Simulation summary

CsSbTe2 (#160)
functional: HSE03
calculated band gap: 0.96 eV

BaCdBiH (#156)
functional: DFT (LDA)
calculated band gap: 0.48 eV